{"compound": "Nb interface diffusion at the Ru(0001) ∥ TiN(111) CSL interface (Ti termination)", "system": "matched at 16:13 surface cells, rotated by 13.9°, TiN strained by 0.3% and 0.3%", "method": "RPBE", "remark": "the same calculation in r2SCAN missed its lab check; an idealized interface", "Em(Nb_Ru–V_Ru) along [2-1-10] [eV]": 2.44, "Em(Nb_Ru–V_Ru) along [01-10] [eV]": 2.44}